At the ωB97M-V/SMD//B3LYP-D4 with no outer waters level, the aqueous equilibrium [HfF5(H2O)2]⁻ + F⁻ ⇌ [HfF6]²⁻ + 2 H2O (remark: this method missed its lab check; the method's mean absolute error on like measurements is 8.1 log units) shows a log K for binding at 25 °C of 19.9 and a Δ$_{r}$G⦵(25 °C) of -113.4 kJ mol⁻¹. According to ωB97M-V/C-PCM//B3LYP-D4 with no outer waters, C$_{2}$H$_{3}$O$_{2}$⁻ binding to [Y(H$_{2}$O)$_{8}$]³⁺ in water to give [Y(C$_{2}$H$_{3}$O$_{2}$)(H$_{2}$O)$_{6}$]²⁺ with release of 2 H$_{2}$O (ligand, in any protonation state: acetate) (remark: the same calculation in ωB97M-V/SMD missed its lab check) has a log K for binding at 25 °C of 13.8. At the ωB97M-V/C-PCM//B3LYP-D4 with no outer waters level, the complex-formation equilibrium Ru(C$_{3}$H$_{2}$O$_{4}$)(H$_{2}$O)$_{4}$⁺ + C$_{3}$H$_{2}$O$_{4}$²⁻ = Ru(C$_{3}$H$_{2}$O$_{4}$)$_{2}$(H$_{2}$O)$_{2}$⁻ + 2 H$_{2}$O in aqueous medium (ligand, in any protonation state: malonate) (remark: the same calculation in ωB97M-V/SMD missed its lab check) shows a log K for binding at 25 °C of 31.4. According to PBE0-D3(BJ)/SMD//B3LYP-D4 with no outer waters, C$_{6}$H$_{4}$N$_{3}$⁻ binding to [Co(H$_{2}$O)$_{6}$]³⁺ in water (giving [Co(C$_{6}$H$_{4}$N$_{3}$)(H$_{2}$O)$_{5}$]²⁺ + H$_{2}$O) (ligand, in any protonation state: benzotriazole) (remark: the same calculation in ωB97M-V/SMD missed its lab check; the method's mean absolute error on like measurements is 8.8 log units; a ligand is largely a radical, so the oxidation state is only formal) has a log K for binding at 25 °C of 29.2. At the r2SCAN-D4/SMD//B3LYP-D4 with no outer waters level, the stepwise complex formation equilibrium [MoF$_{6}$(H$_{2}$O)] + F⁻ ⇌ [MoF$_{7}$]⁻ + H$_{2}$O in aqueous medium (remark: the same calculation in ωB97M-V/SMD missed its lab check; the method's mean absolute error on like measurements is 8.8 log units) shows a log K for binding at 25 °C of 24.3. At the ωB97M-V/SMD//B3LYP-D4 with 12 explicit outer waters level, the aqueous equilibrium [In(HO2)2(H2O)4]⁺ + HO2⁻ ⇌ [In(HO2)3(H2O)3] + H2O (ligand, in any protonation state: peroxide) (remark: this method missed its lab check; the method's mean absolute error on like measurements is 1.8 log units; a structure keeps a stray imaginary mode) shows a log K for binding at 25 °C of 2.8 and a Δ$_{r}$G⦵(25 °C) of -16.0 kJ mol⁻¹. According to PBE0-D3(BJ)/SMD//B3LYP-D4 with 12 explicit outer waters, the aqueous-phase ligand exchange [Pd(H$_{2}$O)$_{4}$]²⁺ + C$_{6}$H$_{4}$N$_{3}$⁻ → [Pd(C$_{6}$H$_{4}$N$_{3}$)(H$_{2}$O)$_{3}$]⁺ + H$_{2}$O (ligand, in any protonation state: benzotriazole) (remark: the same calculation in ωB97M-V/SMD missed its lab check; the method's mean absolute error on like measurements is 2.2 log units; a structure keeps a stray imaginary mode) has a log K for binding at 25 °C of 13.0. At the ωB97M-V/SMD//B3LYP-D4 with no outer waters level, C$_{2}$H$_{3}$N$_{3}$ binding to [Zn(C$_{2}$H$_{3}$N$_{3}$)(H$_{2}$O)$_{5}$]²⁺ in water (giving [Zn(C$_{2}$H$_{3}$N$_{3}$)$_{2}$(H$_{2}$O)$_{4}$]²⁺ + H$_{2}$O) (ligand, in any protonation state: 1,2,4-triazole) (remark: this method missed its lab check; the method's mean absolute error on like measurements is 8.1 log units) shows a log K for binding at 25 °C of -1.3 and a Δ$_{r}$G⦵(25 °C) of 7.7 kJ mol⁻¹. According to r2SCAN-D4/SMD//B3LYP-D4 with 12 explicit outer waters, the ligand-exchange equilibrium [Cu(NH$_{3}$)$_{2}$(H$_{2}$O)$_{4}$]²⁺ + NH$_{3}$ ⇌ [Cu(NH$_{3}$)$_{3}$(H$_{2}$O)$_{2}$]²⁺ + 2 H$_{2}$O in water (remark: the same calculation in ωB97M-V/SMD missed its lab check; the method's mean absolute error on like measurements is 1.9 log units) has a log K for binding at 25 °C of 5.3. According to DLPNO-CCSD(T)/CBS//B3LYP-D4 plus ωB97M-V/SMD solvation with no outer waters, the aqueous equilibrium [Hf(H2O)8]⁴⁺ + Cl⁻ ⇌ [HfCl(H2O)7]³⁺ + H2O (remark: the same calculation in ωB97M-V/SMD missed its lab check; the method's mean absolute error on like measurements is 9.5 log units) has a log K for binding at 25 °C of 10.2. According to LC-ωPBE-D3(BJ)/SMD//B3LYP-D4 with no outer waters, C$_{2}$H$_{4}$N$_{4}$ binding to [Co(H$_{2}$O)$_{6}$]²⁺ in water (giving [Co(C$_{2}$H$_{4}$N$_{4}$)(H$_{2}$O)$_{5}$]²⁺ + H$_{2}$O) (ligand, in any protonation state: 3-amino-1,2,4-triazole) (remark: the same calculation in ωB97M-V/SMD missed its lab check; the method's mean absolute error on like measurements is 8.8 log units) has a log K for binding at 25 °C of 4.1. According to ωB97M-V/SMD//B3LYP-D4 with 12 explicit outer waters plus a DLPNO-CCSD(T) correction found without them, the stepwise complex formation equilibrium [AuCl(H$_{2}$O)] + Cl⁻ ⇌ [AuCl$_{2}$]⁻ + H$_{2}$O in aqueous medium (remark: the same calculation in ωB97M-V/SMD missed its lab check; the method's mean absolute error on like measurements is 2.3 log units) has a log K for binding at 25 °C of 7.4. According to r2SCAN-D4/SMD//B3LYP-D4 with no outer waters, the aqueous ligand exchange [Ga(H$_{2}$O)$_{6}$]³⁺ + H$_{2}$P$_{2}$O$_{7}$²⁻ → [Ga(H$_{2}$P$_{2}$O$_{7}$)(H$_{2}$O)$_{4}$]⁺ + 2 H$_{2}$O (ligand, in any protonation state: pyrophosphate) (remark: the same calculation in ωB97M-V/SMD missed its lab check; the method's mean absolute error on like measurements is 8.8 log units) has a log K for binding at 25 °C of 20.7. According to PBE0-D3(BJ)/SMD//B3LYP-D4 with no outer waters, the reaction [Hg(H$_{2}$O)$_{6}$]²⁺ + C$_{2}$O$_{4}$²⁻ ⇌ [Hg(C$_{2}$O$_{4}$)(H$_{2}$O)$_{3}$] + 3 H$_{2}$O in aqueous solution (ligand, in any protonation state: oxalate) (remark: the same calculation in ωB97M-V/SMD missed its lab check; the method's mean absolute error on like measurements is 8.8 log units) has a log K for binding at 25 °C of 15.0. At the ωB97M-V/C-PCM//B3LYP-D4 with no outer waters level, the aqueous-phase ligand exchange equilibrium [In(NH$_{3}$)$_{4}$(H$_{2}$O)$_{2}$]³⁺ + NH$_{3}$ ⇄ [In(NH$_{3}$)$_{5}$(H$_{2}$O)]³⁺ + H$_{2}$O (remark: the same calculation in ωB97M-V/SMD missed its lab check) shows a log K for binding at 25 °C of 5.2. According to r2SCAN-D4/SMD//B3LYP-D4 with no outer waters, the ligand-exchange equilibrium [Sn(NH$_{3}$)(H$_{2}$O)$_{5}$]²⁺ + NH$_{3}$ ⇌ [Sn(NH$_{3}$)$_{2}$(H$_{2}$O)$_{2}$]²⁺ + 3 H$_{2}$O in water (remark: the same calculation in ωB97M-V/SMD missed its lab check; the method's mean absolute error on like measurements is 8.8 log units) has a log K for binding at 25 °C of 7.0.